First-principles data

cubic Au (110)/monoclinic Sc$_{2}$Si$_{2}$O$_{7}$ (010) stack
functional: r2SCAN+rVV10 with HSE06 band edges
remark: this method failed a lab check: a barrier's change between two metals on one substrate
electron barrier height: 3.04 eV
hole barrier height: 3.34 eV

hexagonal Re (0001)/GaSe (0001) (P6$_{3}$/mmc) stack, fit 2
functional: r2SCAN+rVV10 with HSE06 band edges
remark: this method failed a lab check: a barrier's change between two metals on one substrate
electron barrier height: 0.541 eV
hole barrier height: 1.25 eV

monolayer ZrS2 on TiS2
functional: r2SCAN+rVV10 with HSE06 band edges
remark: this method failed a lab check: a barrier's change between two contacts, against spectra
electron barrier height: 0.863 eV
hole barrier height: 1.12 eV

I41/amd Sn(110) on P63mc CdSe(10-10)
functional: r2SCAN+rVV10 with HSE06 band edges
remark: this method failed a lab check: a barrier's change between two metals on one substrate
electron barrier height: 0.142 eV
hole barrier height: 1.32 eV

orthorhombic WTe$_{2}$ (001)/triclinic HfZrO$_{4}$ (110) [baddeleyite (110)] stack
functional: r2SCAN+rVV10 with HSE06 band edges
remark: this method failed a lab check: a barrier's change between two metals on one substrate
electron barrier height: 3.27 eV
hole barrier height: 2.09 eV

Nb on BeTe(110)
functional: r2SCAN with HSE06 band edges
remark: this method failed a lab check: a barrier's change between two contacts on one III–V crystal; this method failed a lab check: a barrier's change between two nitrides or other such compounds on Si or Ge
electron barrier height: 1.27 eV
hole barrier height: 1.14 eV

cubic YMg (100)/cubic BaO (100) stack
functional: r2SCAN+rVV10 with HSE06 band edges
remark: this method failed a lab check: a barrier's change between two metals on one substrate
electron barrier height: 0.0245 eV
hole barrier height: 3.20 eV

Fm-3m CoSi2(110) on F-43m CdTe(110)
functional: r2SCAN+rVV10 with HSE06 band edges
remark: this method failed a lab check: a barrier's change between two metals on one substrate
electron barrier height: 0.401 eV
hole barrier height: 0.890 eV

Pd (001) coating on corundum-structured Al$_{2}$O$_{3}$ (01$\bar{1}$2)
functional: r2SCAN+rVV10 with HSE06 band edges
electron barrier height: 4.62 eV

K (110) coating on Al-terminated LiAlO$_{2}$ (101)
functional: r2SCAN+rVV10 with HSE06 band edges
electron barrier height: 1.59 eV

Fm-3m Au(100) on Fd-3m Ge(111), fit 4
functional: r2SCAN+rVV10 with HSE06 band edges
remark: this method failed a lab check: a barrier's change between two metals on one substrate
electron barrier height: 0.724 eV
hole barrier height: -0.0527 eV
measured: Au on Ge: Schottky barrier for electrons = 0.59 eV (300 K, n-type), Schottky barrier for holes = 0.07 eV (Fermi level above valence maximum at interface, from Schottky barrier data)

monoclinic Cu$_{6}$Sn$_{5}$ (001)/SiC (110) (F$\bar{4}$3m) stack
functional: r2SCAN+rVV10 with HSE06 band edges
remark: this method failed a lab check: a barrier's change between two metals on one substrate
electron barrier height: 0.748 eV
hole barrier height: 1.48 eV

hexagonal SrAg$_{5}$ (11$\bar{2}$1)/orthorhombic BiVO$_{4}$ (010) stack
functional: r2SCAN+rVV10 with HSE06 band edges
remark: this method failed a lab check: a barrier's change between two metals on one substrate
electron barrier height: 0.316 eV
hole barrier height: 3.23 eV

Pm-3m LuMg(100) on Pnma LaBO3(100), fit 2
functional: r2SCAN+rVV10 with HSE06 band edges
remark: this method failed a lab check: a barrier's change between two metals on one substrate
electron barrier height: 1.63 eV
hole barrier height: 5.11 eV

hexagonal Ti (0001)/orthorhombic CaB$_{2}$O$_{4}$ (101) stack
functional: r2SCAN+rVV10 with HSE06 band edges
remark: this method failed a lab check: a barrier's change between two metals on one substrate
electron barrier height: 1.90 eV
hole barrier height: 5.32 eV

cubic YPt$_{2}$ (110)/cubic ZnS (110) stack
functional: r2SCAN+rVV10 with HSE06 band edges
remark: this method failed a lab check: a barrier's change between two metals on one substrate
electron barrier height: 1.46 eV
hole barrier height: 1.95 eV